the gas-phase protolysis Ga(CH3)3 + CH3C(O)OH → Ga(CH3C(O)O)(CH3)2 + CH4 was studied in PW6B95-D3(BJ)//ωB97X-D3(BJ), where its reaction enthalpy at 298 K equals -162.9 kJ/mol.
Within ωB97M-V//ωB97X-D3(BJ), the gas-phase reaction W(CH₃O)Cl₄ + CH₃OH → W(CH₃O)₂Cl₃ + HCl (remark: this method missed its lab check on transition metals' reaction enthalpies; strong spin-orbit coupling is left out) is found to have a reaction enthalpy at 298 K of -28.2 kJ/mol, a Gibbs energy of reaction at 100 °C and 1 bar of -19.2 kJ/mol, a Gibbs energy of reaction at 200 °C and 1 bar of -16.7 kJ/mol, a Gibbs energy of reaction at 300 °C and 1 bar of -14.3 kJ/mol and a Gibbs energy of reaction at 400 °C and 1 bar of -12.0 kJ/mol.
the gas-phase reaction Ta(NH₂)Cl₄ + NH₃ → Ta(NH₂)₂Cl₃ + HCl was studied in CCSD(T)//ωB97X-D3(BJ) (remark: the same calculation in ωB97M-V missed its lab check on transition metals' reaction enthalpies), where its reaction enthalpy at 298 K equals 38.3 kJ/mol.
Within r2SCAN-D4//ωB97X-D3(BJ), the gas-phase reaction NiCl₂ + PH₃ → Ni(PH₂)Cl + HCl (remark: the same calculation in ωB97M-V missed its lab check on transition metals' reaction enthalpies) is found to have a reaction enthalpy at 298 K of 79.9 kJ/mol.